According to HSE06 hybrid DFT, KAgO$_2$ [C2/c] has a theoretical band gap E$_g$ of 2.94 eV. According to r2SCAN meta-GGA, Ta$_7$Ru [Im$\bar{3}$m] has a bulk modulus of 215 GPa. At the HSE06 hybrid DFT level, Rb$_2$PtBrCl$_2$I [Amm2] (remark: doubtful) shows a hole effective mass (harmonic mean over directions) of 2.126 m_e. According to GGA-PBEsol, Ga$_3$Al$_5$N$_7$P [P3m1] has a V/N of 11.7 Å³/atom. According to r2SCAN meta-GGA, MgZn$_5$S$_6$ [C222] (-2% uniaxial strain along [001]) has a longest Mg–X distance (X = first-shell neighbor) of 2.418 Å and an average transverse strain of 0.786 %. At the rVV10 level, C$_4$H$_{20}$Cl$_6$Ir$_2$O$_6$ [P$\bar{1}$] (+3% uniaxial strain along [100], other dimensions held) (remark: doubtful) shows an average electron effective mass of 3.73 m_e. According to N12, Pb$_2$CdSnTe$_4$ [P2/m] has a V/N of 31.7 Å³/atom. At the HSE06 hybrid DFT level, Nb$_2$MnPt$_9$ [P4/mmm] shows a theoretical band gap E$_g$ of 0.00 eV.